Simulation summary

When Ru5AlGe4 [P4/mmm] is calculated with r2SCAN, the absorptive part ε2 of the interband dielectric function averaged from 800 to 2500 nm is 12. We ran r2SCAN on Sr2La3Si7 [P-62m] and found that its absorptive part ε2 of the interband dielectric function averaged from 800 to 2500 nm is 26. When Ba2AgAl3Sn4 [P-4m2] is calculated with r2SCAN, the absorptive part ε2 of the interband dielectric function averaged from 800 to 2500 nm is 19. We ran r2SCAN on Ca2AuZn4Si3 [P-4m2] and found that its absorptive part ε2 of the interband dielectric function averaged from 800 to 2500 nm is 17. When Mo2Fe [I4/mcm] is calculated with r2SCAN, the absorptive part ε2 of the interband dielectric function averaged from 800 to 2500 nm is 63. We ran r2SCAN+rVV10 on Sr2AgAu3Bi4 [P-4m2] and found that its absorptive part ε2 of the interband dielectric function averaged from 800 to 2500 nm is 17. We ran r2SCAN on ScHf2Ru4Al [R-3m] and found that its absorptive part ε2 of the interband dielectric function averaged from 800 to 2500 nm is 32. When Ir3PtCu2B3 [Amm2] is calculated with r2SCAN, the absorptive part ε2 of the interband dielectric function averaged from 800 to 2500 nm is 27.